We ran r2SCAN with spin–orbit coupling on La4FeSn in Immm and found that its μ_orb of Fe (spins ∥ c) is 0.032 μ_B and its m_orb(Fe) for M ∥ b is 0.033 μ_B. We ran r2SCAN with spin–orbit coupling on NaBaMoF6 in P312 and found that its μ_orb of Mo (spins ∥ c) is -0.070 μ_B and its Mo orbital moment for magnetization along [1 −1 0] is -0.068 μ_B. When clinopyroxene NaCrGe2O6 is calculated with r2SCAN with spin–orbit coupling, the orbital magnetic moment of chromium with spins along [0.05 0 1] is -0.027 μ_B. When NiPd6Ga2 in Fmmm, no. 69 is calculated with r2SCAN with spin–orbit coupling, the μ_orb of Ni (spins ∥ c) is 0.081 μ_B. We ran r2SCAN with spin–orbit coupling on Fe2Rh3 in P-3m1 and found that its μ_orb of Fe (spins ∥ c) is 0.059 μ_B and its Fe orbital moment for magnetization along the a axis is 0.062 μ_B. When Ti5Co3 in P63/mcm, no. 193 is calculated with r2SCAN with spin–orbit coupling, the μ_orb of Co (spins ∥ c) is 0.012 μ_B and the Co orbital moment for magnetization along the a axis is 0.014 μ_B. We ran r2SCAN with spin–orbit coupling on CrMnB3 in Cmcm, no. 63 and found that its μ_orb of Mn (spins ∥ c) is 0.013 μ_B, its Cr orbital moment for magnetization along the a axis is -0.010 μ_B and its Mn orbital moment for magnetization along the a axis is 0.015 μ_B. We ran r2SCAN with spin–orbit coupling on YCo9Si4 in I4/mcm, no. 140 and found that its Y orbital moment for magnetization along the a axis is -0.006 μ_B. We ran r2SCAN with spin–orbit coupling on Zr5FePb3 in P63/mcm and found that its μ_orb of Fe (spins ∥ c) is 0.052 μ_B, its μ_orb of Pb (spins ∥ c) is 0.002 μ_B and its Pb orbital moment for magnetization along the a axis is 0.002 μ_B. We ran r2SCAN with spin–orbit coupling on FeRh2Ir in Cmmm and found that its μ_orb of Fe (spins ∥ c) is 0.064 μ_B and its m_orb(Fe) for M ∥ b is 0.065 μ_B. When Ag2Cr2AsS6 in C2/m, no. 12 is calculated with r2SCAN with spin–orbit coupling, the orbital magnetic moment of chromium with spins along [1 0 −0.08] is -0.017 μ_B. When CrFe2Co in P4/mmm, no. 123 is calculated with r2SCAN with spin–orbit coupling, the μ_orb of Cr (spins ∥ c) is -0.004 μ_B, the μ_orb of Fe (spins ∥ c) is 0.054 μ_B and the Fe orbital moment for magnetization along the a axis is 0.050 μ_B. When YFeGa in C2/m is calculated with r2SCAN with spin–orbit coupling, the orbital magnetic moment of yttrium with spins along [−0.08 0 1] is -0.006 μ_B, the orbital magnetic moment of iron with spins along [−0.08 0 1] is 0.052 μ_B, the orbital magnetic moment of gallium with spins along [−0.08 0 1] is -0.002 μ_B, the orbital magnetic moment of yttrium with spins along [1 0 0.82] is -0.005 μ_B, the orbital magnetic moment of iron with spins along [1 0 0.82] is 0.048 μ_B and the orbital magnetic moment of gallium with spins along [1 0 0.82] is 0.001 μ_B. When delafossite silver iron oxide in R-3m, no. 166 is calculated with r2SCAN with spin–orbit coupling, the Fe orbital moment for magnetization along [1 2 −3] is 0.019 μ_B and the Fe orbital moment for magnetization along the a axis is 0.015 μ_B. We ran r2SCAN with spin–orbit coupling on Rb3PbMn2Br9 in P-3m1, no. 164 and found that its μ_orb of Mn (spins ∥ c) is 0.014 μ_B and its Mn orbital moment for magnetization along the a axis is 0.014 μ_B. When PbTcI6 in C2/m is calculated with r2SCAN with spin–orbit coupling, the orbital magnetic moment of technetium with spins along [0.06 0 1] is 0.129 μ_B and the m_orb(Tc) for M ∥ b is 0.085 μ_B. We ran r2SCAN with spin–orbit coupling on Ca5MnBr12 in C2/m, no. 12 and found that its orbital magnetic moment of manganese with spins along [−0.35 0 1] is 0.013 μ_B and its orbital magnetic moment of manganese with spins along [1 0 0.01] is 0.012 μ_B. When ZrVAl in Imma, no. 74 is calculated with r2SCAN with spin–orbit coupling, the m_orb(Zr) for M ∥ b is -0.011 μ_B and the μ_orb of Zr (spins ∥ c) is -0.009 μ_B. We ran r2SCAN with spin–orbit coupling on Cr2CoIr in P4/mmm, no. 123 and found that its μ_orb of Ir (spins ∥ c) is 0.031 μ_B, its Cr orbital moment for magnetization along the a axis is 0.009 μ_B, its Co orbital moment for magnetization along the a axis is 0.068 μ_B and its Ir orbital moment for magnetization along the a axis is 0.034 μ_B. When LiCrW2O8 in C2/c, no. 15 is calculated with r2SCAN with spin–orbit coupling, the orbital magnetic moment of chromium with spins along [−0.19 0 1] is -0.039 μ_B. When FeNi14Zn in Amm2, no. 38 is calculated with r2SCAN with spin–orbit coupling, the m_orb(Fe) for M ∥ b is 0.058 μ_B and the μ_orb of Fe (spins ∥ c) is 0.056 μ_B. When Mn2CrS6 in C2/m, no. 12 is calculated with r2SCAN with spin–orbit coupling, the orbital magnetic moment of manganese with spins along [0.52 0 1] is 0.002 μ_B, the orbital magnetic moment of chromium with spins along [0.52 0 1] is -0.017 μ_B, the m_orb(Mn) for M ∥ b is 0.003 μ_B and the m_orb(Cr) for M ∥ b is -0.020 μ_B. When RhPd8Pt2 in C2/m, no. 12 is calculated with r2SCAN with spin–orbit coupling, the orbital magnetic moment of rhodium with spins along [1 0 0.10] is 0.116 μ_B, the orbital magnetic moment of platinum with spins along [1 0 0.10] is 0.157 μ_B, the orbital magnetic moment of rhodium with spins along [0.10 0 1] is 0.129 μ_B and the orbital magnetic moment of platinum with spins along [0.10 0 1] is 0.165 μ_B. When VNi5Rh2 in Pbam, no. 55 is calculated with r2SCAN with spin–orbit coupling, the μ_orb of Rh (spins ∥ c) is 0.030 μ_B and the Rh orbital moment for magnetization along the a axis is 0.026 μ_B.